{"compound": "ScZr7", "space_group": "Immm", "method": "MACE-MPA-0 (machine-learned potential)", "softest optical mode frequency at q = 0 (negative if unstable) [cm⁻¹]": 57.91}
{"compound": "bismuth tantalate", "space_group": "Cmcm, no. 63", "method": "DFT (PBEsol)", "median photon energy hν for optical transitions [eV]": 6.975}
{"compound": "YScAu2Si2", "space_group": "P3m1, no. 156", "system": "pressure: 8 GPa", "method": "MACE-MPA-0 (machine-learned potential)", "V/N [Å3/atom]": 17.7}
{"compound": "barium iron tantalate", "space_group": "P4/mmm, no. 123", "system": "under biaxial strain of -1.6% in the (001) plane", "method": "r2SCAN meta-GGA", "remark": "not the ground state", "strain along the (001) plane normal [%]": 1.682}